Calculated properties

| Compound | Space group | Case | Functional | Remark | Result |
|---|---|---|---|---|---|
| NiWF<sub>6</sub> | R-3 | - | HSEsol | - | net magnetic moment μ 0.00 μB/atom |
| ordered Hg<sub>0.25</sub>Zn<sub>0.75</sub>S<sub>0.5</sub>Se<sub>0.5</sub> | P3m1 | - | Stillinger-Weber (force field) | - | bulk modulus B 75 GPa |
| yavapaiite-type BaGeP<sub>2</sub>O<sub>8</sub> | - | - | HSE06 | - | calculated direct band gap 6.649 eV |
| ordered LaZnGe<sub>0.5</sub>Sn<sub>0.5</sub> | P-6m2 | - | AM05+SOC | - | calculated band gap 0.00 eV |
| Nb2CuC | P63/mmc | - | PBEsol | without LO-TO splitting | top zone-centre optical mode 657 cm⁻¹ |
| ordered Mg<sub>0.25</sub>Zn<sub>0.75</sub>S<sub>0.5</sub>Te<sub>0.5</sub> | C2 | -0.8% uniaxial strain along [100] | PET-OMat-S (machine-learned potential) | - | frequency of the lowest Γ-point optical mode (negative values denote imaginary frequencies) 65.65 cm⁻¹ |
| Sn<sub>3</sub>PbS<sub>3</sub>Se | Pmmm | - | r2SCAN | doubtful: the cell and its end members may not have kept one structure | ΔH<sub>mix</sub> relative to Pb<sub>4</sub>S<sub>3</sub>Se (Pmmm) and Sn<sub>4</sub>S<sub>3</sub>Se (Pmmm) 1.213 meV atom⁻¹ |
| LiCuGa2Se2S2 | C2 | +2.4% biaxial strain in the (010) plane, other dimensions held | HSE06 | - | average nearest-neighbor distance ⟨d<sub>NN</sub>⟩ 2.378 Å; minimum distance from Ga to its nearest neighbors 2.322 Å; longest Ga–X distance (X = first-shell neighbor) 2.433 Å |
| La<sub>2</sub>STeH<sub>2</sub> | P-3m1 | - | r2SCAN | - | highest Γ-point phonon frequency of the simulation cell 1012 cm⁻¹ |
| Sc3Ir2Zn | P4/mmm | - | vdW-DF3-opt1 | - | V/N 16.8 A^3/atom |
| NiO<sub>2</sub>F<sub>2</sub> | P-1 | -1.2% uniaxial strain along [010] | r2SCAN+rVV10 | - | frequency of the lowest Γ-point optical mode (negative values denote imaginary frequencies) 163.7 cm⁻¹ |
| VHfTaC<sub>3</sub> | Imm2 | - | HSE06 | - | V/N 10.8 A^3/atom |
| CsVOBr<sub>3</sub>Cl | P1 | on the lattice of RbVOBr3Cl | r2SCAN+rVV10 | without LO-TO splitting | top zone-centre optical mode 1020 cm⁻¹ |
| 2H-tungsten(IV) selenide | P6<sub>3</sub>/mmc | +3% shear strain between [11-20] and [0001] | HSE06+D3 | - | frequency of the lowest Γ-point optical mode (negative values denote imaginary frequencies) 18.07 cm⁻¹ |
| Cu<sub>2</sub>HgSnS<sub>4</sub> | I-42m | +2% uniaxial strain along [110] | r2SCAN+SOC | - | V/N 21.4 A^3/atom |
| CuAu-ordered copper aluminum selenide | - | +1.6% uniaxial strain along [110] | HSE06+D3 | - | mean ε<sub>trans</sub> -0.579 % |